## PbBi2S4 [Cmcm]
MS-B86bl results
remark: doubtful
extinction coefficient k at 589 nm: 1.257

## Pb4SSe2Te [Cmme]
MN12-SX results
remark: doubtful
extinction coefficient k at 589 nm: 0.638

## ordered W0.75Mo0.25O3 [I4mm], uniaxially strained by -1.2% along [100]
TASK results
remark: doubtful
extinction coefficient k at 589 nm: 0.088

## orthorhombic silicon disulfide [Ibam], biaxial ε_∥ = -3%, (010) plane
RS-DDH results
extinction coefficient k at 589 nm: 0.000